Calculated properties

With LDA, we obtain for ReRu2Sb in Fm-3m (with the lattice vectors of MnRu2Sb) a net spin moment of 0.08 Bohr magnetons per atom.

With TASK, we obtain for Al3Cr4 in I4/mmm (biaxial ε∥ = +0.8%, (001) plane) (remark: doubtful) a net spin moment of 0.10 Bohr magnetons per atom.

With r2SCAN, we obtain for Au2Co2TeO6 in C2/m (on the lattice of Ag2Co2TeO6) a net spin moment of 0.55 Bohr magnetons per atom.

With HISS, we obtain for C10H24N2NiO6 in C2 (at p = 1 GPa) a net spin moment of 0.05 Bohr magnetons per atom.

Calculations on Fe5GeV4 in P4/mmm with OFR2 yield a net spin moment of 0.37 Bohr magnetons per atom.

Calculations on CoC4N2H4Cl2 in Cmmm with r2SCAN+rVV10 yield a net spin moment of 0.08 Bohr magnetons per atom.

With PBEsol+U, we obtain for CaCoS2O8 in C2/m a net spin moment of 0.25 Bohr magnetons per atom.

With PBEsol, we obtain for Zn7CuO8 in P4/mmm (+2% biaxial strain in the (110) plane) a net spin moment of 0.03 Bohr magnetons per atom.

With OFR2, we obtain for CsF6Os in R-3m a net spin moment of 0.38 Bohr magnetons per atom.

With PBEsol, we obtain for Cd5GaMn2 in Pbam a net spin moment of 0.79 Bohr magnetons per atom.

Calculations on CoFeMnPt in Imm2 with BEEF-vdW yield a net spin moment of 0.00 Bohr magnetons per atom.

Calculations on AlFeOsTi in F-43m (biaxial ε∥ = +1.2%, (001) plane) with LDA yield a net spin moment of 0.16 Bohr magnetons per atom.

Calculations on NbO8Ti2V in Cmm2 (with the lattice vectors of VHf2NbO8) with r2SCAN yield a net spin moment of 0.17 Bohr magnetons per atom.

With PBEsol, we obtain for CrInO2 in C2/m (biaxial ε∥ = +0.75%, (010) plane) a net spin moment of 0.00 Bohr magnetons per atom.

Calculations on Co2Ta in Fd-3m with MS0 yield a net spin moment of 0.89 Bohr magnetons per atom.

With r2SCAN+rVV10, we obtain for NiO3Se in Pnma (biaxial ε∥ = -4.5%, (001) plane) (remark: not the ground state) a net spin moment of 0.40 Bohr magnetons per atom.

Calculations on Ni6PdPt in P-6m2 (AFM, alternating (0001) planes) with WC (remark: doubtful: the run may have ended in a false, metastable or unconverged electronic or spin state) yield a net spin moment of 0.00 Bohr magnetons per atom.

With HISS, we obtain for CuIr3Mn4Rh4Si4 in P-43m a net spin moment of 1.20 Bohr magnetons per atom.

Calculations on TiCoPtAl in F-43m with r2SCAN yield a net spin moment of 0.50 Bohr magnetons per atom.

Calculations on RuPdCo in P3m1 with TM yield a net spin moment of 0.68 Bohr magnetons per atom.

With AM05, we obtain for In2PbFeCl6 in R-3 (-1.6% uniaxial strain along [11-20]) a net spin moment of 0.40 Bohr magnetons per atom.

With PBEsol, we obtain for Fe4MnAl2 in R-3m (at 2 GPa) a net spin moment of 1.41 Bohr magnetons per atom.

Calculations on Br3CsMn in P63/mmc (biaxial ε∥ = -1%, (0001) plane) with PBEsol+U (remark: not the ground state) yield a net spin moment of 1.00 Bohr magnetons per atom.

With HSE06, we obtain for FeIn3 in P42/mnm (with the lattice vectors of RuIn3) a net spin moment of 0.69 Bohr magnetons per atom.

With r2SCAN, we obtain for Au5Mo in P-62m (biaxial ε∥ = -1%, (0001) plane) a net spin moment of 0.17 Bohr magnetons per atom.

With PBEsol, we obtain for MnO8Rh2Se in P2/m (with the lattice vectors of MnRh2TeO8) a net spin moment of 0.17 Bohr magnetons per atom.

With PBEsol, we obtain for BiF6Mn in R-3 (with the lattice vectors of BiRuF6) a net spin moment of 0.50 Bohr magnetons per atom.

With r2SCAN, we obtain for W2FeB2 in P4/mbm a net spin moment of 0.49 Bohr magnetons per atom.

With HISS, we obtain for MnSbSrZn in P4/nmm (remark: not the ground state; doubtful: it relaxed to a cell whose proportions differ from the given one's by over 8%) a net spin moment of 1.07 Bohr magnetons per atom.

Calculations on CrLi2O4Rb in I-42m (AFM, alternating (110) planes) with r2SCAN yield a net spin moment of 0.00 Bohr magnetons per atom.

Calculations on AuCo6In4Pd in P3m1 with PBEsol yield a net spin moment of 0.64 Bohr magnetons per atom.

Calculations on Gd3InO in Pm-3m with HSE06 yield a net spin moment of 4.48 Bohr magnetons per atom.